Q: What does r²SCAN+SOC give for InGa5P3Bi3 (space group P3m1, no. 156)?
A: The electronic density of states near the Fermi level (within about 0.4 eV) is 0.179 states/eV per atom.